Crystal & System & Method & Remark & Length of the newly formed N-H bond in the product [Å] \\
\hline
bare tetragonal W2N(001), of the β-Mo2N type & etch step *NH + HCl(g) → Cl (on 2 W) + *NH-H (HCl splitting its H-Cl bond; once the site has reacted with 1 HCl), surface unit cell of 1.46 nm² & r2SCAN+rVV10 & the product is barely a minimum; the reference surface relaxed to a lower form; the surface is metastable, as it has a lower form & 1.07 \\